Simulation summary

According to r²SCAN, Pd4 Pt4 Rh1 (I4/mmm) has an electron occupation of the 4d subshell per rhodium atom of 8.1, a DOS-weighted average of E − E_F over occupied Rh 4d states of -2.71 eV, an electron occupation of the 4d subshell per palladium atom of 9.2, a DOS-weighted average of E − E_F over occupied Pd 4d states of -2.90 eV, an electron occupation of the 5d subshell per platinum atom of 8.9 and a DOS-weighted average of E − E_F over occupied Pt 5d states of -3.29 eV.
According to r²SCAN, Li1 Ni1 Pa2 S5 (Cmc2_1) has an electric field gradient (EFG) V_zz at lithium nuclei of -0.05 ×10²¹ V/m², a lithium electric field gradient (EFG) asymmetry parameter of 0.76, a magnitude of e²qQ/h at the Li site of 0.047 MHz, a highest nuclear quadrupole resonance frequency of lithium of 0.026 MHz, an electric field gradient (EFG) V_zz at nickel nuclei of 1.38 ×10²¹ V/m² and a nickel electric field gradient (EFG) asymmetry parameter of 0.61.
At the r²SCAN level, Ir1 S1 Sn1 (P2_1/c) shows an electron effective mass m_e* along the b direction of 0.36 m0, an electron effective mass in a direction tilted 2 degrees from the perpendicular to the ab plane of 0.74 m0 and an electron effective mass in a direction tilted 2 degrees from the a axis of 1.5 m0.
At the r2SCAN+rVV10 level, C10H13ClO2 (P2_1) shows an electric field gradient (EFG) V_zz at chlorine nuclei of 34.9 ×10²¹ V/m², a chlorine electric field gradient (EFG) asymmetry parameter of 0.17, a magnitude of e²qQ/h at the Cl site of 68.9 MHz and a highest nuclear quadrupole resonance frequency of chlorine of 34.6 MHz.